| Formula | Space group | Theory | Formation energy [eV/atom] |
|---|---|---|---|
| HfGeTe | P4/nmm | r2SCAN+rVV10 | -0.77 |
| tantalum molybdenum carbide (TaMoC) | No. 12 | r2SCAN meta-GGA | -0.41 |